Calculated properties

1. H$_{2}$O adsorbed on Mo(110) already carrying 4.5 N(CH$_{3}$)$_{2}$ adsorbates per square nanometre, surface cell area 1.12 nm²: rev-vdW-DF2 longest oxygen-hydrogen bond length in the adsorbate 0.99 angstrom